First-principles data

PBEsol+DMFT predicts that TiSiC2(010) in Pmc21, orthorhombic (11.9 Å thin film) has a largest lasting moment of a d shell in the paramagnet of 0.029 μB and a largest instantaneous moment of a d shell of 1.454 μB.

PBEsol+DMFT predicts that SnFe5 in P-3m1, trigonal has a largest lasting moment of a d shell in the paramagnet of 2.364 μB and a largest instantaneous moment of a d shell of 2.637 μB.

PBEsol+DMFT predicts that VScO3 in Pnma, orthorhombic has a largest lasting moment of a d shell in the paramagnet of 1.906 μB and a largest instantaneous moment of a d shell of 2.135 μB.

PBEsol+DMFT gives V_O (q = 0) (site 6 of 8) in Na2Te3Mo3O16 in C2, monoclinic (24-atom simulation cell) a largest lasting moment of a d shell in the paramagnet of 0.894 μB and a largest instantaneous moment of a d shell of 1.659 μB.

PBEsol+DMFT gives TiCaSeO6 in P312, trigonal a largest lasting moment of a d shell in the paramagnet of 0.038 μB and a largest instantaneous moment of a d shell of 1.147 μB.

PBEsol+DMFT gives Pt3VS3Se5 in Cm, monoclinic a largest lasting moment of a d shell in the paramagnet of 1.329 μB and a largest instantaneous moment of a d shell of 2.131 μB.

PBEsol+DMFT predicts that a neutral Si-on-Mn antisite in Y2MnSi2 in C2/m (30-atom cell) has a largest lasting moment of a d shell in the paramagnet of 2.394 μB and a largest instantaneous moment of a d shell of 2.885 μB.

PBEsol+DMFT gives a neutral O vacancy in K2LaRuO6 in Fm-3m (30-atom cell) a largest lasting moment of a d shell in the paramagnet of 1.344 μB and a largest instantaneous moment of a d shell of 2.013 μB.

PBEsol+DMFT gives FeLaSi2(11-20) in R-3m, rhombohedral (7.8 Å thin film) a largest lasting moment of a d shell in the paramagnet of 1.563 μB, a largest instantaneous moment of a d shell of 2.160 μB and a mass enhancement of the quasiparticles of 2.308.

PBEsol+DMFT gives a neutral O vacancy (site 2 of 2) in K2PbCr2O8 in R-3m (26-atom cell) a largest lasting moment of a d shell in the paramagnet of 1.714 μB and a largest instantaneous moment of a d shell of 2.187 μB.

PBEsol+DMFT gives Ru_In in beta-indium monoselenide (1/16 substitution) a largest lasting moment of a d shell in the paramagnet of 0.437 μB and a largest instantaneous moment of a d shell of 1.539 μB.

PBEsol+DMFT gives RuBa3O5 in Immm, orthorhombic a largest lasting moment of a d shell in the paramagnet of 1.341 μB, a largest instantaneous moment of a d shell of 1.887 μB and a mass enhancement of the quasiparticles of 3.358.